Simulation summary

La$_2$Rh$_2$Zn (P4/mbm); r²SCAN; states at the Fermi level per eV per atom of its element (La 5d): 0.65; states at the Fermi level per eV per atom of its element (La 4f): 0.085; states at the Fermi level per eV per atom of its element (Rh 4d): 0.40; states at the Fermi level per eV per atom of its element (Zn 3d): 0.014
Ca$_2$RhPdSn$_4$ (Amm2); r²SCAN; states at the Fermi level per eV per atom of its element (Ca 3d): 0.27; states at the Fermi level per eV per atom of its element (Rh 4d): 0.44; states at the Fermi level per eV per atom of its element (Pd 4d): 0.18; states at the Fermi level per eV per atom of its element (Sn 5s): 0.080; states at the Fermi level per eV per atom of its element (Sn 5p): 0.32
Fe3Ni4Ir (C2/m); r²SCAN; states at the Fermi level per eV per atom of its element (Fe 3d): 0.44; states at the Fermi level per eV per atom of its element (Ni 3d): 0.41; states at the Fermi level per eV per atom of its element (Ir 5d): 0.64
Ba$_2$AgAu (P2$_1$/m); r²SCAN; states at the Fermi level per eV per atom of its element (Ba 5d): 0.82; states at the Fermi level per eV per atom of its element (Ag 4d): 0.022; states at the Fermi level per eV per atom of its element (Au 5d): 0.033
La$_8$Rh$_5$Cu (I-4); r²SCAN; states at the Fermi level per eV per atom of its element (La 5d): 0.28; states at the Fermi level per eV per atom of its element (La 4f): 0.032; states at the Fermi level per eV per atom of its element (Rh 4d): 0.079; states at the Fermi level per eV per atom of its element (Cu 3d): 0.026
W3Pt2N (P4132); r²SCAN; states at the Fermi level per eV per atom of its element (W 5d): 0.27; states at the Fermi level per eV per atom of its element (Pt 5d): 0.18; states at the Fermi level per eV per atom of its element (N 2p): 0.055
Ni$_2$RhIr$_2$ (P-3m1); r²SCAN; states at the Fermi level per eV per atom of its element (Ni 3d): 1.08; states at the Fermi level per eV per atom of its element (Rh 4d): 1.18; states at the Fermi level per eV per atom of its element (Ir 5d): 0.89
Nb$_4$CuC$_2$S (P-6m2); r²SCAN; states at the Fermi level per eV per atom of its element (Nb 4d): 0.42; states at the Fermi level per eV per atom of its element (Cu 3d): 0.094; states at the Fermi level per eV per atom of its element (C 2p): 0.049; states at the Fermi level per eV per atom of its element (S 3p): 0.079
YPdPt$_2$Ga$_2$ (P-3m1); r²SCAN; states at the Fermi level per eV per atom of its element (Y 4d): 0.43; states at the Fermi level per eV per atom of its element (Pd 4d): 0.21; states at the Fermi level per eV per atom of its element (Pt 5d): 0.20; states at the Fermi level per eV per atom of its element (Ga 4s): 0.045; states at the Fermi level per eV per atom of its element (Ga 4p): 0.42
Ba3CaTe2O9 (P-3m1); r²SCAN; states at the Fermi level per eV per atom of its element (Ba 5d): 0.00; states at the Fermi level per eV per atom of its element (Ca 3d): 0.004; states at the Fermi level per eV per atom of its element (Te 5s): 0.020; states at the Fermi level per eV per atom of its element (Te 5p): 0.007; states at the Fermi level per eV per atom of its element (O 2p): 0.009
ScAg2Zn2 (Cm); r²SCAN; states at the Fermi level per eV per atom of its element (Sc 3d): 0.79; states at the Fermi level per eV per atom of its element (Ag 4d): 0.036; states at the Fermi level per eV per atom of its element (Zn 3d): 0.005
Ba$_2$CuMgNi$_2$F$_{14}$ (P-1); r2SCAN+U; states at the Fermi level per eV per atom of its element (Ba 5d): 0.010; states at the Fermi level per eV per atom of its element (Cu 3d): 0.41; states at the Fermi level per eV per atom of its element (Ni 3d): 0.66; states at the Fermi level per eV per atom of its element (F 2p): 0.15